## Cs2SnI6 (Fm-3m), -1.5% uniaxial strain along [111]
PBE results
remark: doubtful: the gap is so narrow that the bands may be inverted
hole effective mass (harmonic mean over directions): 0.984 m_e

## K2SeBr6 (Fm-3m, cubic), at 2 GPa
SCAN results
remark: doubtful
hole effective mass (harmonic mean over directions): 0.804 m_e

## CaCdAsI (Pmm2, orthorhombic), at 1 GPa
PBE results
remark: doubtful
hole effective mass (harmonic mean over directions): 1.846 m_e

## Al3AsSb2 (Imm2)
PBE results
hole effective mass (harmonic mean over directions): 0.178 m_e
Hill-averaged shear modulus GH: 31.81 GPa
Hill-averaged Young's modulus: 79.85 GPa